Computed values

Calculations on Ga2GeTe [I-42d] with HSE06, with r2SCAN's spin-orbit correction yield a theoretical band gap in the photodiode of 0.79 eV.

Calculations on double perovskite Ba2InSbO6 with HSE06, with r2SCAN's spin-orbit correction yield a theoretical band gap in the photodiode of 2.62 eV.

Calculations on the barium indium iodide BaIn2I6 [R3] with HSE06, with r2SCAN's spin-orbit correction yield a theoretical band gap in the photodiode of 2.96 eV.

With HSE06, with r2SCAN's spin-orbit correction, we obtain for Au2SbS2 [C2/m] a theoretical band gap in the photodiode of 1.41 eV.

Calculations on the indium selenide InSe3 [P1] with HSE06, with r2SCAN's spin-orbit correction yield a theoretical band gap in the photodiode of 1.39 eV.

Calculations on AsIO5 [Cc] with HSE06, with r2SCAN's spin-orbit correction yield a theoretical band gap in the photodiode of 3.89 eV.

Calculations on Zr3SiO8 [I-42m] with HSE06, with r2SCAN's spin-orbit correction yield a theoretical band gap in the photodiode of 5.65 eV.

With HSE06, with r2SCAN's spin-orbit correction, we obtain for Zn2GeS4 [I-42m] a theoretical band gap in the photodiode of 3.59 eV.

Calculations on Ag2MgGeTe4 [I-42m] (wavelength: 780, thickness: 2000, diameter: 20, bias: 3, gap: HSE06, bands: hse06) with HSE06, with r2SCAN's spin-orbit correction yield a theoretical band gap in the photodiode of 0.62 eV.

Calculations on HgCd2Te2Se [I-4m2] (wavelength: 850, thickness: 600, diameter: 5, bias: 1.2, gap: HSE06, bands: hse06) with HSE06, with r2SCAN's spin-orbit correction yield a theoretical band gap in the photodiode of 0.57 eV.

With HSE06, without spin-orbit coupling, we obtain for spinel ZnSc2S4 a theoretical band gap in the photodiode of 1.57 eV.

Calculations on cinnabar (mercury sulfide) [P3_221] with HSE06, with r2SCAN's spin-orbit correction yield a theoretical band gap in the photodiode of 2.19 eV.

With HSE06, with r2SCAN's spin-orbit correction, we obtain for Sr2LaSbO6 [P21/c] (wavelength: 193, thickness: 1000, diameter: 30, bias: 2, gap: HSE06, bands: hse06) a theoretical band gap in the photodiode of 5.59 eV.

With HSE06, without spin-orbit coupling, we obtain for BeB2C2 [Pmmn] a theoretical band gap in the photodiode of 1.08 eV.

Calculations on Ba3Sc2O5Br2 [I4/mmm] with HSE06, with r2SCAN's spin-orbit correction yield a theoretical band gap in the photodiode of 5.24 eV.

Calculations on cubic calcium nitride with HSE06, without spin-orbit coupling yield a theoretical band gap in the photodiode of 2.05 eV.

With HSE06, with r2SCAN's spin-orbit correction, we obtain for half-Heusler ScRhTe (wavelength: 355, thickness: 2000, diameter: 50, bias: 3, gap: HSE06, bands: hse06) a theoretical band gap in the photodiode of 1.00 eV.

With HSE06, with r2SCAN's spin-orbit correction, we obtain for tetragonal barium peroxide a theoretical band gap in the photodiode of 3.81 eV.

With HSE06, with r2SCAN's spin-orbit correction, we obtain for the barium gallium iodide BaGa2I6 [R3] (wavelength: 400, thickness: 2000, diameter: 80, bias: 5, gap: HSE06, bands: semilocal) a theoretical band gap in the photodiode of 3.35 eV.

With HSE06, with r2SCAN's spin-orbit correction, we obtain for ordered AgIn0.5Ga0.5O2 [P-3m1] a theoretical band gap in the photodiode of 1.74 eV.

With HSE06, with r2SCAN's spin-orbit correction, we obtain for Co2Sn3Te3 [R-3] (wavelength: 850, thickness: 500, diameter: 5, bias: 0, gap: HSE06, bands: semilocal) a theoretical band gap in the photodiode of 1.04 eV.

With HSE06, with r2SCAN's spin-orbit correction, we obtain for the lead bismuth selenide PbBi2Se4 [R-3m] (wavelength: 1000, thickness: 2500, diameter: 13, bias: 5, gap: HSE06, bands: semilocal) a theoretical band gap in the photodiode of 0.27 eV.

With HSE06, with r2SCAN's spin-orbit correction, we obtain for MoTeSe [P-3m1] a theoretical band gap in the photodiode of 0.93 eV.

With HSE06, with r2SCAN's spin-orbit correction, we obtain for As2S2O9 [P2_1/c] a theoretical band gap in the photodiode of 5.92 eV.

With HSE06, with a shift set by hand, we obtain for xenotime erbium phosphate (wavelength: 150, thickness: 2000, diameter: 50, bias: 5, gap: HSE06, bands: semilocal, shift: -2) (remark: with an input set by hand; 4f levels left out) a theoretical band gap in the photodiode of 6.09 eV.

With HSE06, with r2SCAN's spin-orbit correction, we obtain for Ga4GeSb2Te [I-4] (wavelength: 940, thickness: 600, diameter: 5, bias: 1.2, gap: HSE06, bands: hse06) a theoretical band gap in the photodiode of 0.65 eV.

With HSE06, without spin-orbit coupling, we obtain for orthorhombic MgSiN2 [Pna21] (wavelength: 248, thickness: 2000, diameter: 80, bias: 5, gap: HSE06, bands: semilocal, hole mobility: 5) (remark: with an input set by hand) a theoretical band gap in the photodiode of 5.53 eV.

Calculations on Zn2AlO2N [Cmc21] with HSE06, without spin-orbit coupling yield a theoretical band gap in the photodiode of 3.31 eV.

Calculations on CdP2 [Pna21] with HSE06, with r2SCAN's spin-orbit correction yield a theoretical band gap in the photodiode of 2.10 eV.

Calculations on AgCuHgSiS4 [I-4] with HSE06, with r2SCAN's spin-orbit correction yield a theoretical band gap in the photodiode of 1.44 eV.

Calculations on the strontium gallium nitride Sr3Ga2N4 [Pnna] (wavelength: 355, thickness: 2000, diameter: 50, bias: 3, gap: HSE06, bands: semilocal, shift: 0.34) with HSE06, with r2SCAN's spin-orbit correction and a shift set by hand (remark: with an input set by hand) yield a theoretical band gap in the photodiode of 3.10 eV.

Calculations on GeAsSe [Pnna] (wavelength: 355, thickness: 2000, diameter: 50, bias: 3, gap: HSE06, bands: semilocal) with HSE06, with r2SCAN's spin-orbit correction yield a theoretical band gap in the photodiode of 2.25 eV.